First-principles data

1. manganese tetraboride (MnB4) (Pnnm): r²SCAN average atomic basin volume of manganese from Bader analysis 7.9 Å3, average atomic basin volume of boron from Bader analysis 7.0 Å3
2. BaBi(SeO3)2Cl (Cmc21): r²SCAN average atomic basin volume of barium from Bader analysis 23.8 Å3, average atomic basin volume of bismuth from Bader analysis 18.8 Å3, average atomic basin volume of selenium from Bader analysis 14.1 Å3, average atomic basin volume of chlorine from Bader analysis 30.0 Å3, average atomic basin volume of oxygen from Bader analysis 14.0 Å3
3. Nd4Si2O7Se3 (I41/amd): r²SCAN average atomic basin volume of neodymium from Bader analysis 17.3 Å3, average atomic basin volume of silicon from Bader analysis 2.8 Å3, average atomic basin volume of oxygen from Bader analysis 14.1 Å3, average atomic basin volume of selenium from Bader analysis 30.9 Å3
4. MoMnRh14 (P4/mmm): r²SCAN average atomic basin volume of molybdenum from Bader analysis 12.3 Å3, average atomic basin volume of manganese from Bader analysis 9.8 Å3, average atomic basin volume of rhodium from Bader analysis 14.2 Å3
5. Na3HBrCl (P21/m): r2SCAN+rVV10 average atomic basin volume of sodium from Bader analysis 10.0 Å3, average atomic basin volume of hydrogen from Bader analysis 17.8 Å3, average atomic basin volume of bromine from Bader analysis 45.4 Å3, average atomic basin volume of chlorine from Bader analysis 36.8 Å3
6. La2CuGe3 (Fmmm): r²SCAN average atomic basin volume of lanthanum from Bader analysis 23.3 Å3, average atomic basin volume of copper from Bader analysis 17.7 Å3, average atomic basin volume of germanium from Bader analysis 23.8 Å3
7. Sc5Rh6Au (Immm): r²SCAN average atomic basin volume of scandium from Bader analysis 9.9 Å3, average atomic basin volume of rhodium from Bader analysis 20.9 Å3, average atomic basin volume of gold from Bader analysis 19.8 Å3
8. Pt2FeAl (Pmmn): r²SCAN average atomic basin volume of platinum from Bader analysis 20.9 Å3, average atomic basin volume of iron from Bader analysis 10.0 Å3, average atomic basin volume of aluminum from Bader analysis 5.2 Å3
9. SrCuGe2 (Cmcm): r²SCAN average atomic basin volume of strontium from Bader analysis 18.6 Å3, average atomic basin volume of copper from Bader analysis 16.2 Å3, average atomic basin volume of germanium from Bader analysis 23.9 Å3
10. C4H9NO (P21/c): r2SCAN+rVV10 average atomic basin volume of carbon from Bader analysis 8.0 Å3, average atomic basin volume of hydrogen from Bader analysis 5.8 Å3, average atomic basin volume of oxygen from Bader analysis 16.5 Å3, average atomic basin volume of nitrogen from Bader analysis 17.6 Å3
11. Cs3KAu2H6 (P-3m1): r2SCAN+rVV10 average atomic basin volume of cesium from Bader analysis 39.4 Å3, average atomic basin volume of potassium from Bader analysis 22.5 Å3, average atomic basin volume of gold from Bader analysis 36.4 Å3, average atomic basin volume of hydrogen from Bader analysis 11.5 Å3
12. Ti3CrRu4 (P4/mmm): r²SCAN average atomic basin volume of titanium from Bader analysis 9.0 Å3, average atomic basin volume of chromium from Bader analysis 10.2 Å3, average atomic basin volume of ruthenium from Bader analysis 19.0 Å3
13. RbCaZnI5 (C2/c): r2SCAN+rVV10 average atomic basin volume of rubidium from Bader analysis 31.0 Å3, average atomic basin volume of calcium from Bader analysis 14.7 Å3, average atomic basin volume of zinc from Bader analysis 15.6 Å3, average atomic basin volume of iodine from Bader analysis 54.4 Å3
14. Sc3IrZn8 (R3m): r²SCAN average atomic basin volume of scandium from Bader analysis 11.6 Å3, average atomic basin volume of iridium from Bader analysis 24.2 Å3, average atomic basin volume of zinc from Bader analysis 15.8 Å3
15. TaPd3Au (C2/m): r²SCAN average atomic basin volume of tantalum from Bader analysis 12.8 Å3, average atomic basin volume of palladium from Bader analysis 16.1 Å3, average atomic basin volume of gold from Bader analysis 19.0 Å3
16. barium disilicate (BaSi2O5) (C2/c): r²SCAN average atomic basin volume of barium from Bader analysis 25.5 Å3, average atomic basin volume of silicon from Bader analysis 2.8 Å3, average atomic basin volume of oxygen from Bader analysis 17.9 Å3
17. Mo2As3 (C2/m): r²SCAN average atomic basin volume of molybdenum from Bader analysis 14.6 Å3, average atomic basin volume of arsenic from Bader analysis 19.4 Å3
18. O1-nickel(IV) oxide (P-3m1): r2SCAN+U+rVV10 average atomic basin volume of nickel from Bader analysis 6.7 Å3, average atomic basin volume of oxygen from Bader analysis 11.1 Å3
19. Ag2ZnIn (P4/mmm): r²SCAN average atomic basin volume of silver from Bader analysis 18.8 Å3, average atomic basin volume of zinc from Bader analysis 13.4 Å3, average atomic basin volume of indium from Bader analysis 20.3 Å3
20. Nb2V3Ga (R-3m): r²SCAN average atomic basin volume of niobium from Bader analysis 17.1 Å3, average atomic basin volume of vanadium from Bader analysis 13.1 Å3, average atomic basin volume of gallium from Bader analysis 16.6 Å3
21. Pd4CuSn (C2/m): r²SCAN average atomic basin volume of palladium from Bader analysis 16.0 Å3, average atomic basin volume of copper from Bader analysis 11.7 Å3, average atomic basin volume of tin from Bader analysis 15.3 Å3
22. ZrTaPd14 (P4/mmm): r²SCAN average atomic basin volume of zirconium from Bader analysis 11.9 Å3, average atomic basin volume of tantalum from Bader analysis 12.7 Å3, average atomic basin volume of palladium from Bader analysis 15.7 Å3
23. NiZr6N3 (P21/m): r²SCAN average atomic basin volume of nickel from Bader analysis 22.6 Å3, average atomic basin volume of zirconium from Bader analysis 15.8 Å3, average atomic basin volume of nitrogen from Bader analysis 12.4 Å3
24. CaFeTeO6 (P-31c): r2SCAN+U average atomic basin volume of calcium from Bader analysis 12.4 Å3, average atomic basin volume of iron from Bader analysis 6.9 Å3, average atomic basin volume of tellurium from Bader analysis 8.5 Å3, average atomic basin volume of oxygen from Bader analysis 14.4 Å3
25. Y4C2Sb (Cmcm): r²SCAN average atomic basin volume of yttrium from Bader analysis 16.6 Å3, average atomic basin volume of carbon from Bader analysis 22.2 Å3, average atomic basin volume of antimony from Bader analysis 40.0 Å3
26. La2Rh2Ir3B4 (Fmmm): r²SCAN average atomic basin volume of lanthanum from Bader analysis 19.3 Å3, average atomic basin volume of rhodium from Bader analysis 16.1 Å3, average atomic basin volume of iridium from Bader analysis 18.0 Å3, average atomic basin volume of boron from Bader analysis 8.3 Å3
27. Cs3Au2O4 (C2): r²SCAN average atomic basin volume of cesium from Bader analysis 35.8 Å3, average atomic basin volume of gold from Bader analysis 23.6 Å3, average atomic basin volume of oxygen from Bader analysis 15.0 Å3
28. ordered K0.875Li0.125Si (Pa-3): r²SCAN average atomic basin volume of potassium from Bader analysis 24.5 Å3, average atomic basin volume of lithium from Bader analysis 3.9 Å3, average atomic basin volume of silicon from Bader analysis 39.0 Å3
29. Gd5Sn3 (P63/mcm): r²SCAN average atomic basin volume of gadolinium from Bader analysis 22.7 Å3, average atomic basin volume of tin from Bader analysis 41.4 Å3
30. Sr3GeP4 (Pnma): r2SCAN+rVV10 average atomic basin volume of strontium from Bader analysis 19.8 Å3, average atomic basin volume of germanium from Bader analysis 16.6 Å3, average atomic basin volume of phosphorus from Bader analysis 30.8 Å3
31. Pb2CrO4(TeO3) (P21/c): r²SCAN average atomic basin volume of lead from Bader analysis 23.4 Å3, average atomic basin volume of chromium from Bader analysis 7.2 Å3, average atomic basin volume of tellurium from Bader analysis 16.9 Å3, average atomic basin volume of oxygen from Bader analysis 15.5 Å3
32. K3CdCl5 (I4/mcm): r2SCAN+rVV10 average atomic basin volume of potassium from Bader analysis 21.1 Å3, average atomic basin volume of cadmium from Bader analysis 18.8 Å3, average atomic basin volume of chlorine from Bader analysis 33.7 Å3